formula & space group & case & functional & remark & result \\
\hline
FeAuZn & P4/nmm & (101) surface, 11.3 Å film & r2SCAN+rVV10 & - & work function Φ 4.40 eV \\
Li2GeF6 & P42/mnm & (100) surface, 9.2 Å film & HSE06 hybrid DFT & - & surface energy per unit area 0.79 J m⁻² \\
Sn$_2$TaZrS$_8$ & P2/m & In dopant on a Sn site (In$_\text{Sn}$) (site 2 of 2), sublattice concentration 1/4 & r2SCAN meta-GGA & doubtful: it includes the strain energy of another functional's geometry & ΔE$_{sub}$ 0.09 eV \\
HfZrNb2N4 & P3m1 & neutral Hf vacancy, 32-atom cell & DFT (PBEsol) & - & DOS within ~0.4 eV of E$_F$ 0.322 states/eV per atom \\
GaMg$_6$O$_8$ & Fm$\bar{3}$m & neutral Mg vacancy defect (Vac$_\text{Mg}$), 30-atom simulation cell, with respect to the elemental phases & DFT-LDA & doubtful: it includes the strain energy of another functional's geometry & E$_{form}$ 9.39 eV \\
Au$_5$Y & F$\bar{4}$3m & neutral Au vacancy defect (Vac$_\text{Au}$) (6-fold site), periodic cell with 24 atoms & r2SCAN+SOC & - & DOS within ~0.4 eV of E$_F$ 0.429 states/eV per atom \\
(010)-oriented CoFeSi surface & Pnma & 3.7 Å thick & HSE06 hybrid DFT & - & DOS within ~0.2 eV of E$_F$ 0.250 states/eV per atom; spin polarization around the Fermi energy 19.39 %; largest local magnetic moment (spin contribution) 3.109 Bohr magnetons \\
Bi$_2$Pd$_4$Sr & I4/mcm & neutral antisite Pd on the Bi sublattice (Pd$_\text{Bi}$), periodic cell with 28 atoms & r2SCAN meta-GGA & - & DOS within ~0.4 eV of E$_F$ 0.488 states/eV per atom \\
Na$_2$K$_2$SSe & P4mm & neutral Se vacancy defect (Vac$_\text{Se}$), periodic cell with 48 atoms & HSE06 hybrid DFT & - & average outward relaxation of the first-neighbor shell around the defect 0.031 Å; maximum atomic displacement in the host lattice 0.123 Å \\
GaTiF$_5$ & C2/c & Sc dopant on a Ti site (Sc$_\text{Ti}$), sublattice concentration 1/4 & HSE06 hybrid DFT & doubtful: it includes the strain energy of another functional's geometry & ΔE$_{sub}$ -1.36 eV \\
Ti2TaMn & P4/mmm & - & r2SCAN meta-GGA & - & cell parameter a 2.985 Å; c 6.888 Å; density ρ 8.970 g cm⁻³; average nearest-neighbour interatomic distance 2.640 Å; shortest nearest-neighbor distance 2.545 Å \\
(100)-oriented InPt$_2$La$_2$ surface & P4/mbm & 3.9 Å thick & r2SCAN meta-GGA & - & work function Φ 2.17 eV \\
Al$_{16}$Rh$_7$Ti$_6$ & Fm$\bar{3}$m & Ge dopant on an Al site (Ge$_\text{Al}$) (9-fold site), sublattice concentration 1/16 & r2SCAN meta-GGA & - & cell parameter a 12.04 Å; avg. dopant–NN distance (9 neighbors) 2.634 Å; atomic volume change ΔΩ/Ω$_0$ -0.006 % \\
Al$_3$GaAs$_2$Sb$_2$ & Cm & - & r2SCAN meta-GGA & - & cell volume per atom 26.0 A^3/atom \\
Sn$_4$In$_4$Cd & Cm & - & DFT (PBEsol) & - & average distance between Sn and its 12 nearest neighbours 3.305 Å \\
AlGa$_4$InN$_6$ & R3 & - & HSEsol & - & theoretical largest eigenvalue gap in the neighborhood of the Fermi level 2.923 eV; theoretical E$_{LUMO}$ − E$_{HOMO}$ 2.923 eV \\
RhKTe$_2$ & R3m & Pt dopant on a Rh site (Pt$_\text{Rh}$), sublattice concentration 1/7 & r2SCAN+rVV10 & - & ΔE$_{sub}$ 0.72 eV \\
Cu$_2$Y$_2$Se & P$\bar{6}$m2 & - & r2SCAN meta-GGA & - & DOS within ~0.4 eV of E$_F$ 0.570 states/eV per atom \\
Hg$_3$BeS$_4$ & Cm & neutral H at an interstitial site (H$_\text{i}$), 32-atom simulation cell, with respect to the elemental phases & r2SCAN meta-GGA & - & E$_{form}$ 0.94 eV \\
AlGa$_3$Zr$_3$ & C2/m & - & MS-B86bl & - & DOS within ~0.4 eV of E$_F$ 0.493 states/eV per atom \\
SnAuTm & F$\bar{4}$3m & - & r2SCAN meta-GGA & - & DOS within ~0.4 eV of E$_F$ 1.706 states/eV per atom; spin polarization around the Fermi energy -81.52 %; largest local magnetic moment (spin contribution) 1.633 Bohr magnetons \\
antifluorite Mg$_2$C & - & Ge dopant on a Mg site (Ge$_\text{Mg}$), sublattice concentration 1/32 & r2SCAN+rVV10 & doubtful: the moment doesn't fit the electron count, so bands are partly filled on this k-mesh & total spin magnetic moment of the cell 0.963 Bohr magnetons; largest local magnetic moment (spin contribution) 0.010 Bohr magnetons \\
Pb$_2$CsF$_5$ & I4/mmm & - & DD-RSH-CAM & - & theoretical largest eigenvalue gap in the neighborhood of the Fermi level 6.428 eV; theoretical E$_{LUMO}$ − E$_{HOMO}$ 6.428 eV \\
La2WMoC3 & Cm & (010) surface, 3.4 Å film & HISS & doubtful: it includes the strain energy of another functional's geometry & surface energy per unit area 1.53 J m⁻² \\
Pd$_2$PTe$_3$ & P$\bar{3}$m1 & - & HSE06 hybrid DFT & doubtful: it includes the strain energy of another functional's geometry & ΔH$_f$ -0.25 eV/atom \\
(010)-oriented Na$_2$CN$_2$ surface & C2/m & 14.8 Å thick & DFT-LDA & - & IP 4.57 eV \\
(110)-oriented RhMo$_2$Ti$_2$ surface & I4/mmm & 6.6 Å thick & HSE06 hybrid DFT & - & work function Φ 4.51 eV \\
AlIr$_2$ZrCa & I$\bar{4}$m2 & - & MACE-MPA-0 (machine-learned potential) & without LO-TO splitting & highest phonon wavenumber at q = 0 (without LO–TO splitting) 293 cm^-1 \\
(11$\bar{2}$0)-oriented Hg$_2$Cd$_3$Se$_5$ surface & R3m & 4.3 Å thick & AM05 & - & electron affinity 3.56 eV \\
GaZn$_8$Ca$_2$Sr & R$\bar{3}$m & - & DFT (PBEsol) & - & cell volume per atom 18.5 A^3/atom \\
Ga$_4$Zn$_3$AuY$_2$ & P$\bar{4}$m2 & neutral C at an interstitial site (C$_\text{i}$), 30-atom simulation cell, with respect to the elemental phases & HSE06 hybrid DFT & doubtful: it includes the strain energy of another functional's geometry & E$_{form}$ 2.72 eV \\
GaIr$_3$Sc$_2$ & P$\bar{3}$m1 & Sn dopant on a Ga site (Sn$_\text{Ga}$), sublattice concentration 1/6 & r2SCAN meta-GGA & - & DOS within ~0.4 eV of E$_F$ 0.387 states/eV per atom \\